DFT results

Task: estimate the GGA-PBEsol result for Sc₂AgIn [Fm-3m].
Answer: near-Fermi-level density of states (DOS, window half-width ≈ 0.2 eV) 0.969 states/eV per atom and mean Fermi velocity ⟨v_F⟩ 2.318 10⁵ m/s

Q: What does vdW-DF2 give for MnIr2Al [Fm-3m] (on the lattice of MnCo2Al) (remark: without LO-TO splitting)?
A: The highest optical phonon frequency at Γ is 397 cm-1.

Task: estimate the r2SCAN+SOC result for Sr₂CaAl [P4/mmm].
Answer: mean atomic volume 40 A^3/atom

Task: estimate the GGA-PBEsol result for CdPtSn₂O₆ [Cmmm] (at 6 GPa).
Answer: near-Fermi-level density of states (DOS, window half-width ≈ 0.2 eV) 0.068 states/eV per atom

Q: What does LDA give for Sc₄InAl₃N₈ [R3m] (remark: doubtful: it includes the strain energy of another functional's geometry)?
A: The formation enthalpy is -1.7 eV per atom.

Task: estimate the r2SCAN+SOC result for Ba₂Zn₄Bi₃P [C222] (-1.5% biaxial strain in the (001) plane).
Answer: average in-plane stress (tensile positive) -1.351 GPa

Q: What does RPA@r2SCAN give for TiVRu2 [P4/mmm]?
A: The VRu–TiRu mixing energy (Pm-3m endmembers as reference) is 13.26 meV atom⁻¹.

Task: estimate the optB88-vdW result for Mg₃Hg₃Se₂S₄ [Cm] (remark: doubtful: it includes the strain energy of another functional's geometry).
Answer: formation enthalpy -0.8 eV per atom

Q: What does r²SCAN give for Rb₂MnCl₄Br₂ [I4/mmm]?
A: The maximum local spin moment is 3.073 Bohr magnetons.

Q: What does TASK give for Sc5GaN6 [P2/m]?
A: The conduction-band effective mass is 0.31 mₑ.

Q: What does LDA give for BaNiZnH6 [P-6m2]?
A: The mean atomic volume is 10 A^3/atom.

Q: What does LDA give for NbW₂Mo₃ [Amm2]?
A: The near-Fermi-level density of states (DOS, window half-width ≈ 0.2 eV) is 0.482 states/eV per atom.

Task: estimate the HSE result for PtTe2 [P-3m1] (+0.5% uniaxial strain along [11-20]).
Answer: near-Fermi-level density of states (DOS, window half-width ≈ 0.2 eV) 0.312 states/eV per atom, mean Fermi velocity ⟨v_F⟩ 5.392 10⁵ m/s, E_strained − E_unstrained 0.240 meV atom⁻¹ and σ (uniaxial, tension positive) 0.602 GPa

Task: estimate the HSE result for CdLa2VO6 [R-3].
Answer: minimum optical phonon frequency ω_min at the Γ point (imaginary modes negative) -373.1 cm-1

Q: What does r²SCAN give for Nb₄B₂SnGe [P-6m2]?
A: The near-Fermi-level density of states (DOS, window half-width ≈ 0.2 eV) is 0.485 states/eV per atom.

Task: estimate the r2SCAN+D4 result for Cu₂GaAlO₄ [P-6m2] (remark: doubtful).
Answer: directionally averaged hole effective mass (harmonic mean) 2.936 mₑ

Q: What does HSE give for AuPt₂Zn [I-4m2] (-3% biaxial strain in the (001) plane)?
A: The minimum optical phonon frequency ω_min at the Γ point (imaginary modes negative) is 83.52 cm-1.

Q: What does r2SCAN+D3(BJ)-ATM give for Bi₂ScO₄F [C2/m] (on the lattice of Bi2TlO4F)?
A: The ε_∞ (isotropic average) is 5.450 and the long-wavelength index of refraction (isotropic average) is 2.334.

Q: What does rev-vdW-DF2 give for Ba₂LaRuO₆ [P-1] (+1% biaxial strain in the (100) plane, other dimensions held) (remark: not the ground state)?
A: The net magnetic moment μ is 0.3 Bohr magnetons per atom.

Q: What does GFN1-xTB (tight binding) give for Sn₂GeSi₅ [P3m1] (-0.8% biaxial strain in the (0001) plane)?
A: The mean atomic volume is 24 A^3/atom.

Q: What does HSE give for Tl₂ThSnS₄ [P2/m]?
A: The calculated smallest direct gap is 1.800 eV.

Q: What does r2SCAN+SOC give for Y₂TeSe [R3m] (-0.75% uniaxial strain along [11-20])?
A: The near-Fermi-level density of states (DOS, window half-width ≈ 0.2 eV) is 0.181 states/eV per atom.

Task: estimate the GGA-PBEsol result for Ta₂Ti [I4/mmm].
Answer: C13 147.2 GPa, C33 217.2 GPa, C44 41.41 GPa, ν (Hill average) 0.385, longitudinal wave velocity of the polycrystalline aggregate 4.114 km s⁻¹ and polycrystalline shear wave velocity 1.782 km s⁻¹

Task: estimate the TM result for SrBi₂ZrO₆ [R3] (at 2 GPa).
Answer: mean atomic volume 15 A^3/atom